[HSE] Sc3AlIn2F14 (Imm2): energy at which optical absorption first reaches 10 per micrometre = 5.652 eV, reflectance R at λ = 589 nm = 6.164 %, refractive index n (λ = 589 nm) = 1.661, imaginary part of the refractive index at 589 nm = 0.000, refractive index n (λ = 193 nm) = 2.200, imaginary part of the refractive index at 193 nm = 0.709
[EAM (force field)] PdPtFe6 (P-6m2) (remark: without LO-TO splitting): highest phonon wavenumber at q = 0 (without LO–TO splitting) = 267 1/cm
[GGA-PBEsol] RhNiAl2 (Fm-3m): ΔEf = -0.83 eV atom⁻¹
[HSE] BiIn2Cu (R3m): electronic density of states near the Fermi level (within about 0.2 eV) = 0.361 states/eV per atom, avg. Fermi velocity vF = 10.22 10⁵ m/s